DFT results

## triclinic Ca2 Ge2 O9 Pb1 Si1 [P-1], temperature: 300
DFT (r2SCAN) results
lattice thermal conductivity in r2SCAN at 300 K in the best direction: 2.09 W/(m K)
mean lattice thermal conductivity with one isotope of each element at 300 K by the Boltzmann equation in r2SCAN: 1.65 W/(m K)
share of the heat-carrying phonons' scattering that is by four-phonon collisions at 300 K by the Boltzmann equation in r2SCAN: 10.4 %
free path beyond which half of the heat is carried at 300 K by the Boltzmann equation in r2SCAN: 17.9 nm
lattice thermal conductivity along a at 300 K by the Boltzmann equation in r2SCAN: 1.56 W/(m K)
lattice thermal conductivity along b at 300 K by the Boltzmann equation in r2SCAN: 1.45 W/(m K)

## monoclinic Ag1 Al3 O12 Si3 Tl2 [Cc]
DFT (r2SCAN) results
lattice thermal conductivity in r2SCAN at 300 K in the best direction: 1.30 W/(m K)